Computed values

Q: What does HSE06 give for Ga6AlP6As in R3m?
A: The ΔEf is -0.53 eV per atom.